Calculated properties

| Formula | Symmetry | Case | Theory | Electron band mass [m0] |
|---|---|---|---|---|
| Be$_{2}$Zn$_{2}$S$_{3}$Se | P3m1 | - | GLLB-SC | 0.27 |
| germanium dioxide (GeO$_{2}$) | Pccn | +3% (001) biaxial strain | PBEsol | 0.37 |